Compound  Case  Method  Remark  Result
amorphous SiO₂ with a surface OH density of 4.1 nm⁻²  reaction O-H* + WF6 → O-WF5* + HF (first ligand exchange), cell area 1.45 nm²  RPBE//r2SCAN+rVV10  not checked against measurements; one patch of a glass that a learned potential made  E(pre-reaction complex) − E(surface) − E(gas-phase reactant) 0.22 eV; net energy change from isolated reactants to isolated products 0.50 eV; E_rxn at the preferred site among those considered (non-interacting reactants to non-interacting products) 0.22 eV; E(adsorbed products before desorption) − E(separated reactants) 0.26 eV; desorption energy E_des of the gaseous product 0.24 eV
Si(111):H (1 H per top Si)  etch step (*Si)SiI3 + H2O(g) → *SiH + SiI3(OH)(g) (H2O breaking the last Si-Si back bond), cell area 1.15 nm²  RPBE//r2SCAN+rVV10  not checked against measurements  E_ads = E(surface + reactant) − E(surface) − E(reactant) 0.04 eV; net energy change from isolated reactants to isolated products -1.19 eV; ΔE_rxn from isolated reactants to adsorbed products (before desorption) -1.00 eV; desorption energy of the gas-phase product -0.20 eV